| Crystal | Space group | Theory | Real relative permittivity (n² − k²) at 633 nm | Optical dielectric constant (imaginary part, 633 nm) |
|---|---|---|---|---|
| BiGe₅Te₄ | I4/mmm | r2SCAN+rVV10 | -38 | 32 |
| Zr₂ZnAs | P2₁/m | r2SCAN meta-GGA | 4.5 | 16 |